DFT results

[PBE] NaYAsBr in R3m, (0001)-plane biaxial strain: +2%, cell clamped out of plane: strain energy Es = 6.124 meV/atom, average of the two in-plane principal stresses (tension taken as positive) = 1.644 GPa
[HSE06@PBE] Ca2NCl in R-3m, -2% uniaxial strain along [0001]: theoretical Eg^dir = 3.634 eV
[PET-OMat-S (machine-learned potential)] TiNbAlC in P-3m1, +2.4% uniaxial strain along [1-100]: strain energy Es = 6.365 meV/atom, axial stress under uniaxial loading (tensile positive) = 5.803 GPa
[PBE+D4] cubic RbCdF3 (remark: without LO-TO splitting): highest-frequency Γ mode without LO–TO splitting = 398 1/cm
[r2SCAN] ordered Zr0.25Ti0.75Si in Pm, at 4 GPa: volume per atom = 15.2 A^3/atom
[PBE0@PBE] Rb2AgPO4 in P21/m, at 6 GPa: theoretical Eg^dir = 5.157 eV
[PBE+D3(BJ)] WMo2VS8 in Pmm2: cell parameter a = 3.149 Å, unit-cell parameter b = 11.87 Å, c-axis length = 5.461 Å, density = 5.557 g cm⁻³, average nearest-neighbor distance = 2.375 Å, shortest V nearest-neighbour distance = 2.338 Å
[LDA] ordered Ni2Ge0.75Si0.25 in Pmm2, uniaxial ε_[010] = +1.5%, ε⊥ = 0: DOS within ~0.4 eV of EF = 0.567 states/eV per atom
[HSE06] ZrRuN2 in P4/mmm, cell parameters taken from ZrCrN2: highest spin moment of any atom = 0.238 μ_B
[vdW-DF-cx] ordered Cs0.5Li0.5AgCl3 in I-4m2, at 1.5 GPa: volume per atom = 25.2 A^3/atom
[PBEsol] CdSeMoO6, freestanding sheet, strained -1.5% along both in-plane axes: theoretical Eg^dir = 3.458 eV
[LAK] Fe2Co3Pt3 in P-4m2: DOS within ~0.2 eV of EF = 0.510 states/eV per atom, spin polarization ratio near the Fermi energy = -52.62 %, highest spin moment of any atom = 3.324 μ_B
[PBEsol] KLaRuO4 in I4mm, biaxial ε∥ = +4.5%, (001) plane: cell parameter a = 4.028 Å, c-axis length = 12.17 Å, density = 5.772 g cm⁻³, average nearest-neighbor distance = 2.100 Å, shortest K nearest-neighbour distance = 2.422 Å, longest K–neighbour distance in the first coordination sphere = 2.868 Å
[PBE+D3] ice VIII (H2O) in I41/amd, +3.6% shear strain between [110] and [001]: theoretical bandgap energy = 5.38 eV; vs lab value: unstrained H2O (ice, P63/mmc): optical gap = 7.4 eV (ultraviolet absorption edge)
[PET-MAD-S 1.6 (machine-learned potential)] ordered GaP0.25As0.25Sb0.5 in P3m1 (remark: without LO-TO splitting): highest-frequency Γ mode without LO–TO splitting = 352 1/cm
[vdW-DF-cx] ordered CoPtSi0.5Ge0.5 in Pm: theoretical bandgap energy = 0.00 eV
[PET-OMat-S (machine-learned potential)] PdNiGeSi in P4mm, biaxial ε∥ = -1.6%, (100) plane: strain energy Es = 2.396 meV/atom, average of the two in-plane principal stresses (tension taken as positive) = -1.857 GPa
[r2SCAN] AlTaO4 in P-4m2, at 16 GPa (remark: doubtful): effective mass of electrons = 0.88 m0
[PBE] La4Y2O9 in C2/m, (001)-plane biaxial strain: +3%, cell clamped out of plane: theoretical Eg^dir = 3.946 eV
[PET-MAD-S 1.6 (machine-learned potential)] Ga2AlN3 in Immm: VRH shear modulus G = 168.7 GPa, polycrystalline Young's modulus (Hill) = 417.0 GPa, Voigt-Reuss-Hill Poisson ratio ν_VRH = 0.236, speed of sound (longitudinal, polycrystalline) = 8.710 km/s, transverse acoustic velocity vT in polycrystalline form = 5.120 km/s, Debye temperature from elastic constants = 813.3 K
[PBEsol] L10 FePd, ferromagnetic: cell parameter a = 2.668 Å, c-axis length = 3.725 Å, density = 10.16 g cm⁻³, average nearest-neighbor distance = 2.651 Å; vs lab value: FePd (L1_0, P4/mmm): a = 2.73, c = 3.73 Å (small primitive tetragonal cell)
[PET-OMat-S (machine-learned potential)] GeMoCSn in Pmm2: volume per atom = 19.4 A^3/atom
[PBEsol] PtNiGe2 in P21/m, biaxial ε∥ = -0.75%, (001) plane: DOS within ~0.2 eV of EF = 0.361 states/eV per atom, strain energy Es = 1.327 meV/atom, average of the two in-plane principal stresses (tension taken as positive) = -1.767 GPa
[PBE] cubic Rb2KGaF6: density = 3.630 g cm⁻³, average nearest-neighbor distance = 2.243 Å, cell parameter a = 8.965 Å, mean distance between the gallium site and the 6 closest atoms = 1.929 Å; vs lab value: a = 8.807 Å (cubic Fm-3m)